DFT results

| Compound | Symmetry | Functional | Density of states within about 0.2 eV of the Fermi level [states/eV per atom] | Shear modulus (Hill average) [GPa] | Young's modulus (Hill average) [GPa] | Elastic constant C11 [GPa] | Elastic constant C12 [GPa] | Elastic constant C44 [GPa] |
|---|---|---|---|---|---|---|---|---|
| cubic Au4Mg3Zr | Im-3m, cubic | DFT-PBEsol | 0.605 | 38.10 | 102.3 | 138.0 | 93.52 | 54.62 |